First-principles data

formula  space group  case  method  remark  electron affinity [eV]  lab value
(110) cesium sodium indium chloride surface  Fm-3m, No. 225  7.4 Å film  PBEsol  -  3.60  -
(11-20) In2AlP2As surface  P3m1, No. 156  8.3 Å film  PBE  -  3.93  -
(11-20) InAl2Sb3 surface  P3m1, No. 156  6.6 Å film  PW91  -  4.64  -
(100) m-zirconium oxide surface  -  10.1 Å film  PBE0@PBE  -  2.70  ZrO2 (phase not stated): electron affinity = 2.4 eV
(100) lanthanum copper oxytelluride surface  P4/nmm, No. 129  4.2 Å film  PBE  -  2.68  -
boron nitride  P-6m2, No. 187  freestanding sheet, 2 layers  HSE06  doubtful  0.86  BN (cubic, F-43m): electron affinity = -0.3 eV
Sn4SSe2Te  Pm, No. 6  freestanding sheet, 1 layer  RPBE  doubtful  3.41  -
ordered In0.5Ga0.5S  R3m, No. 160  freestanding sheet, 2 layers  LDA  doubtful  5.17  -
Janus SnSSe  -  freestanding sheet, 3 layers  r²SCAN+rVV10  doubtful  5.75  -
CdZnSe2  R3m  (11-20) surface, 8.1 Å film  LDA  -  4.36  -
InGaSSe  R3m, No. 160  freestanding sheet, 2 layers  PBE+D4  doubtful  4.82  -
Sn3GeN2Br2  -  freestanding sheet  HSEsol  doubtful  4.64  -
(010) GaBO2S surface  Ima2, No. 46  9.0 Å film  PBE  -  5.15  -
BeO  P42/mnm  (001) surface, 4.0 Å film  HSEsol  -  1.61  BeO (P63mc): electron affinity = 1.5 eV
boron arsenide  P3m1, No. 156  freestanding sheet, 1 layer  rev-vdW-DF2  -  4.28  -
(11-20) Ga2Al2C3 surface  R-3m, No. 166  8.4 Å film  PBE  -  3.92  -